Simulation summary

zinc-blende GaP (space group No. 216), Ga_{i}, charge 0, spin 1/2, about Cs symmetry, nucleus: Ga with 3 P at 2.30 to 2.43 Å and 1 Ga at 2.67 Å, part of the defect and with the most spin by PBEsol on HSE06 geometries (remark: this charge is never the stable one; the state is in doubt; the isotropic part lacks core polarization) -> gallium-69 contact hyperfine constant 1400 MHz, ⁶⁹Ga anisotropic hyperfine parameter b (A∥ = a + 2b) 64.8 MHz
wurtzite GaN (space group No. 186), V_{N}, charge 0, spin 1/2, about Cs symmetry, nucleus: Ga with 4 N at 1.94 to 1.95 Å, 3.2 Å from the atom with the most spin by r²SCAN on HSE06 geometries (remark: the isotropic part lacks core polarization; in a test radical the isotropic part was over 25% off the all-electron value) -> gallium-69 contact hyperfine constant 74.5 MHz, ⁶⁹Ga anisotropic hyperfine parameter b (A∥ = a + 2b) 4.52 MHz
beta-Ga2O3, O_{i}, charge +1, spin 1/2, about C1 symmetry, nucleus: Ga with 6 O at 1.92 to 2.06 Å, 2.94 Å from the atom with the most spin by DD-PBE0 on HSE06 geometries (remark: the isotropic part lacks core polarization) -> gallium-69 contact hyperfine constant -19.0 MHz, ⁶⁹Ga anisotropic hyperfine parameter b (A∥ = a + 2b) 0.11 MHz
diamond cubic Si (space group No. 227), B_{Si}–Ga_{Si} complex, charge -1, spin 1/2, about C3v symmetry, nucleus: Ga with 1 B at 2.32 Å and 3 Si at 2.42 to 2.43 Å, part of the defect, 2.32 Å from the atom with the most spin by r²SCAN on HSE06 geometries (remark: probably depends on the cell's size; the isotropic part lacks core polarization; in a test radical the isotropic part was over 25% off the all-electron value) -> gallium-69 contact hyperfine constant -19.2 MHz, ⁶⁹Ga anisotropic hyperfine parameter b (A∥ = a + 2b) 36.8 MHz